Computed values

Task: estimate the r2SCAN meta-GGA result for Zr2TiWN4 (C2/m, #12) (ε_biax = -1.5% in the (100) plane).
Answer: density of states N(E) averaged over approximately E_F ± 0.2 eV 0.295 states/eV per atom, strain energy 7.656 meV/atom and direction-averaged in-plane stress σ_ip (positive for tension) -7.209 GPa

Q: What does DFT (PBEsol) give for TaP (Cmcm, #63)?
A: The density of states N(E) averaged over approximately E_F ± 0.2 eV is 0.465 states/eV per atom and the avg. Fermi velocity v_F is 4.592 10⁵ m/s.

Q: What does MS-PBEl give for Cd2CoSn (P63/mmc)?
A: The density of states N(E) averaged over approximately E_F ± 0.2 eV is 0.348 states/eV per atom.

Task: estimate the r²SCAN+rVV10 result for Sc3Pd2Ag (P4/mmm, #123).
Answer: density of states N(E) averaged over approximately E_F ± 0.2 eV 0.653 states/eV per atom

Q: What does r2SCAN meta-GGA give for Au2HgSnS2Te2 (Fmm2, #42) (using the Ag2HgSnS2Te2 cell parameters)?
A: The density of states N(E) averaged over approximately E_F ± 0.2 eV is 0.084 states/eV per atom.

Task: estimate the DFT (PBEsol) result for Ni4Ru3Al (Pmmm, #47) (ε_biax = +1.5% in the (001) plane).
Answer: density of states N(E) averaged over approximately E_F ± 0.2 eV 1.201 states/eV per atom, strain energy 4.993 meV/atom and direction-averaged in-plane stress σ_ip (positive for tension) 4.301 GPa

Q: What does r2SCAN meta-GGA give for Zn3As2 (P-3m1, #164) (using the Zn3Sb2 cell parameters)?
A: The density of states N(E) averaged over approximately E_F ± 0.2 eV is 0.229 states/eV per atom.

Task: estimate the DFT (PBEsol) result for ScAuSn (P6_3/mmc, #194).
Answer: density of states N(E) averaged over approximately E_F ± 0.2 eV 0.392 states/eV per atom, G_H 22.74 GPa, Hill Young's modulus E_H 63.23 GPa, total energy with respect to the P-62m structure 24.86 meV/atom, isotropic Poisson ratio (VRH) 0.390 and polycrystalline longitudinal sound velocity 3.577 km/s

Q: What does DFT (PBEsol) give for BaPbTa2O6 (P4/mmm) (+2% biaxial strain in the (001) plane, other dimensions held)?
A: The density of states N(E) averaged over approximately E_F ± 0.2 eV is 0.358 states/eV per atom, the strain energy is 14.82 meV/atom and the direction-averaged in-plane stress σ_ip (positive for tension) is 8.738 GPa.

Q: What does r²SCAN+rVV10 give for HfN (P6_3/mmc, #194) (-2.25% strain along [0001], no Poisson relaxation)?
A: The density of states N(E) averaged over approximately E_F ± 0.2 eV is 0.228 states/eV per atom, the strain energy is 11.17 meV/atom and the stress along the uniaxial loading direction (positive for tension) is -14.27 GPa.

Task: estimate the LAK result for LaMgGa4 (P6/mmm, #191) (remark: doubtful).
Answer: density of states N(E) averaged over approximately E_F ± 0.2 eV 0.367 states/eV per atom

Q: What does PBEsol+SOC give for Fe7Pd (I4/mmm, #139)?
A: The density of states N(E) averaged over approximately E_F ± 0.2 eV is 0.733 states/eV per atom, the largest on-site spin moment is 2.702 μB and the maximum on-site orbital magnetic moment (absolute value) is 0.056 μB.

Q: What does r2SCAN meta-GGA give for MgSnBi2 (Pmmn)?
A: The density of states N(E) averaged over approximately E_F ± 0.2 eV is 0.343 states/eV per atom.

Q: What does DFT-LDA give for MoFe3 (Cmcm, #63)?
A: The density of states N(E) averaged over approximately E_F ± 0.2 eV is 0.964 states/eV per atom, the spin polarization near E_F is -10.97 % and the largest on-site spin moment is 2.295 μB.

Q: What does rev-vdW-DF2 give for NbSn2S6 (C2/m, #12)?
A: The density of states N(E) averaged over approximately E_F ± 0.2 eV is 0.231 states/eV per atom.

Task: estimate the r2SCAN meta-GGA result for Pt5TiGe3 (Amm2, #38) (using the Pt5NiGe3 cell parameters).
Answer: density of states N(E) averaged over approximately E_F ± 0.2 eV 0.534 states/eV per atom

Q: What does vdW-DF3-opt2 give for TiZr3Pt4 (Pmmm, #47)?
A: The density of states N(E) averaged over approximately E_F ± 0.2 eV is 1.019 states/eV per atom.

Q: What does TM give for MoPt (Pmma, #51)?
A: The density of states N(E) averaged over approximately E_F ± 0.2 eV is 0.701 states/eV per atom and the avg. Fermi velocity v_F is 3.773 10⁵ m/s.

Q: What does LAK give for LaY2RhPd2Sn3 (Amm2, #38)?
A: The density of states N(E) averaged over approximately E_F ± 0.2 eV is 0.439 states/eV per atom.

Q: What does DFT (PBEsol) give for Co4Pd3Ni2 (C2/m)?
A: The density of states N(E) averaged over approximately E_F ± 0.2 eV is 0.999 states/eV per atom, the spin polarization near E_F is -69.83 % and the largest on-site spin moment is 1.865 μB.

Task: estimate the PBEsol+SOC result for Pt3Ni (P4/mmm) (+0.8% uniaxial strain along [001]).
Answer: density of states N(E) averaged over approximately E_F ± 0.2 eV 1.538 states/eV per atom, largest on-site spin moment 0.616 μB and maximum on-site orbital magnetic moment (absolute value) 0.045 μB

Task: estimate the HSE06 hybrid DFT result for B2 CaCd.
Answer: density of states N(E) averaged over approximately E_F ± 0.2 eV 0.557 states/eV per atom and avg. Fermi velocity v_F 8.450 10⁵ m/s

Task: estimate the MVS result for Ta2VWN4 (P3m1, #156) (ε_biax = -2.4% in the (0001) plane).
Answer: density of states N(E) averaged over approximately E_F ± 0.2 eV 0.220 states/eV per atom

Task: estimate the r²SCAN+SOC result for Zr3Ti3Sn2Pb (P-62m, #189).
Answer: density of states N(E) averaged over approximately E_F ± 0.2 eV 0.615 states/eV per atom

Q: What does DFT-LDA give for Mg4CuGa (I422, #97) (ε_biax = +2.4% in the (110) plane)?
A: The density of states N(E) averaged over approximately E_F ± 0.2 eV is 0.353 states/eV per atom.

Q: What does DFT-LDA give for CrNb2CN2 (I4/mmm)?
A: The density of states N(E) averaged over approximately E_F ± 0.2 eV is 0.433 states/eV per atom, the spin polarization near E_F is 13.05 % and the largest on-site spin moment is 1.798 μB.

Task: estimate the HSE06 hybrid DFT result for Al3Te2Se2 (C2/m, #12) (ε_biax = +1.5% in the (100) plane).
Answer: density of states N(E) averaged over approximately E_F ± 0.2 eV 0.212 states/eV per atom, strain energy 3.541 meV/atom and direction-averaged in-plane stress σ_ip (positive for tension) 1.550 GPa

Q: What does WC give for La2AgHg (Fm-3m, #225) (remark: doubtful)?
A: The density of states N(E) averaged over approximately E_F ± 0.2 eV is 1.193 states/eV per atom.

Task: estimate the HISS result for NbAu (P4/mmm, #123) (ε_biax = +2% in the (001) plane).
Answer: density of states N(E) averaged over approximately E_F ± 0.2 eV 0.514 states/eV per atom, avg. Fermi velocity v_F 7.150 10⁵ m/s, strain energy 13.80 meV/atom and direction-averaged in-plane stress σ_ip (positive for tension) 6.014 GPa

Task: estimate the r2SCAN meta-GGA result for Pt2AgCu2In (P3m1, #156).
Answer: density of states N(E) averaged over approximately E_F ± 0.2 eV 0.325 states/eV per atom

Task: estimate the r2SCAN meta-GGA result for Eu2BiSb2 (Immm, #71).
Answer: density of states N(E) averaged over approximately E_F ± 0.2 eV 1.345 states/eV per atom, spin polarization near E_F 77.56 % and largest on-site spin moment 6.472 μB

Q: What does r2SCAN meta-GGA give for CrPt7 (I4/mmm, #139) (-3% [001] uniaxial strain)?
A: The density of states N(E) averaged over approximately E_F ± 0.2 eV is 1.264 states/eV per atom, the spin polarization near E_F is 36.33 %, the largest on-site spin moment is 3.101 μB and the stress along the uniaxial loading direction (positive for tension) is -5.292 GPa.